DFT results

Within DFT (r2SCAN), tetragonal CoFe5 in P4/mmm is found to have a maximum atomic magnetic moment μ_max of 2.90 μ_B, a saturation magnetization of 2.54 T, an absolute DOS spin polarization at EF of 53 % and a magnetic energy difference ΔE = E_other − EFM (lowest-energy other order) of 250 meV per magnetic atom.